HSE06 hybrid DFT predicts that Na2NiF4 [Pbam] has a calculated E_gap of 6.23 eV.
QSGW predicts that orthorhombic Al4InSb5 [Imm2, #44] has a calculated E_gap of 2.03 eV.
HSE06 hybrid DFT gives monoclinic CuIn4Li3Mg8S16 [Cm, #8] a calculated E_gap of 2.97 eV.
r2SCAN meta-GGA gives tetragonal Al4Co3Mn [I4/mmm, #139] a calculated E_gap of 0.00 eV.
GW (G0W0@r²SCAN) predicts that rhombohedral CdInPSe [R3m, #160] (start: r²SCAN) has a calculated E_gap of 1.48 eV.
HSE06+D3 gives orthorhombic B2O6RbTa [Pmn2_1, #31] a calculated E_gap of 5.23 eV.
HSE06 hybrid DFT gives monoclinic AlCoLi2O4 [C2/m, #12] a calculated E_gap of 4.56 eV.
DD-r²SCANH with spin-orbit coupling gives BaPb3O4 [P-62c] a calculated E_gap of 3.41 eV.